Computed values

| Formula | Case | Method | Remark | ε(+2/0) − E$_{VBM}$, a-La$_{2}$O$_{3}$ [eV] |
|---|---|---|---|---|
| defect complex of an oxygen vacancy and an added sulfur atom near the a-La$_{2}$O$_{3}$/a-SiO$_{2}$ heterointerface | 1.8 Å from interface 1 on the amorphous La$_{2}$O$_{3}$ side | r2SCAN | one site in one model; the defect moves or rebonds away from this site; includes a wider rearrangement of the stack; an unsure charge correction; its depth differs with its charge; the same calculation in HSE06 missed its lab check | 1.59 |